First-principles data

[DFT-PBEsol] Cs2Li2SSe [No. 99]: elastic constant C13 = 14.95 GPa, elastic constant C33 = 27.88 GPa, elastic constant C44 = 12.96 GPa, Poisson's ratio (Hill average) = 0.230, longitudinal speed of sound in a polycrystal = 3.143 km/s, transverse speed of sound in a polycrystal = 1.860 km/s